DFT results

B3N2As (I-4m2), +2.25% uniaxial strain along [110] by SCAN → computed band gap Eg 1.2 eV
VZn2Al (P4/mmm) by DFT-r2SCAN → computed band gap Eg 0.0 eV
SrMg5As4 (P-3m1) by r2SCAN0 → computed band gap Eg 2.6 eV
InAlPAs (R3m), +3% biaxial strain in the (0001) plane, other dimensions held by DD-PBE0 → computed band gap Eg 1.3 eV
BaIn2Te4 (Cccm) by r2SCANh+SOC → computed band gap Eg 1.6 eV
Ga2AlP3 (C222) by DD-RSH-CAM → computed band gap Eg 2.3 eV
Ga3AlPAs3 (Amm2), +1.5% biaxial strain in the (001) plane by DFT-HSE06 → computed band gap Eg 1.5 eV
Li (Im-3m), +2.4% uniaxial strain along [001] by HISS → computed band gap Eg 0.0 eV [lab value: unstrained Li (bcc, Im-3m): band gap 0 eV (a metal, no gap)]
NiAuAgIn2 (P3m1) by DFT-HSE06 → computed band gap Eg 0.0 eV
LaPtSbO6 (P312), -0.8% biaxial strain in the (0001) plane by DFT-HSE06 → computed band gap Eg 4.2 eV
Nb2RuAl3 (R-3m) by HISS → computed band gap Eg 0.0 eV
Nb2C (P-3m1), -1.2% uniaxial strain along [0001] by DFT-PBEsol → computed band gap Eg 0.0 eV [lab value: unstrained NbC0.5 (alloy, orthorhombic): band gap 0 eV (a metal, no gap)]
Pb2GeO4 (P1) by DFT-r2SCAN → computed band gap Eg 2.1 eV
CsLuS2 (P63/mmc) by DFT-HSE06 → computed band gap Eg 3.1 eV
YPtP (P-6m2) by WC → computed band gap Eg 0.0 eV
NbPt2Ni (C2/m) by DFT-r2SCAN → computed band gap Eg 0.0 eV
HfZr2S2Se4 (P3m1), +0.75% biaxial strain in the (0001) plane by HSE06+D3(BJ) → computed band gap Eg 0.9 eV
Ba2CoAuN (P4/mmm) by DFT-HSE06 → computed band gap Eg 0.0 eV
Al2Y (I4/mmm) by DFT (LDA) → computed band gap Eg 0.0 eV [lab value: Al2Y (Fd-3m): band gap 0 eV (a metal, no gap)]
HgAl2Se4 (P-42m) by DFT-HSE06 → computed band gap Eg 1.9 eV
wurtzite CdO (P63mc), +4.5% biaxial strain in the (10-10) plane, other dimensions held by vdW-DF3-opt2 → computed band gap Eg 0.0 eV [lab value: unstrained CdO (Fm-3m): optical gap 2.2 eV]
Y4MnFeZn2C2 (I4/mmm) by DFT-PBEsol → computed band gap Eg 0.0 eV
CdHgZn2Te4 (Cm), +2% uniaxial strain along [100], other dimensions held by DFT-HSE06 → computed band gap Eg 1.1 eV
PbS2 (Pa-3) by optB88-vdW → computed band gap Eg 0.8 eV
Ru2CuPtO8 (Immm), -1.5% biaxial strain in the (100) plane by DFT-PBEsol → computed band gap Eg 0.0 eV
Mo3Co (Cmmm) by AM05 → computed band gap Eg 0.0 eV
RuIn3 (P42/mnm) by HSE03 → computed band gap Eg 0.4 eV
LiNbO3-type ZnTiO3, -4.5% uniaxial strain along [0001], other dimensions held by DFT-HSE06 → computed band gap Eg 4.6 eV [lab value: unstrained ZnTiO3 (R-3): band gap 3.06 eV]
Cd3HgS2Se2 (R3m), +3.38% shear strain between [0001] and [11-20] by DD-r2SCANH → computed band gap Eg 1.2 eV
Mn6Bi3Se2S (C2/m) by DFT-PBEsol (remark: not the ground state) → computed band gap Eg 0.0 eV
AlCu (Cmcm) by TPSS → computed band gap Eg 0.0 eV [lab value: AlCu (body-centered orthorhombic): band gap 0 eV (metallic, no gap)]
wurtzite BeS, at 8 GPa by DFT-HSE06 → computed band gap Eg 4.4 eV [lab value: BeS (F-43m) at ambient pressure: band gap 5.5 eV]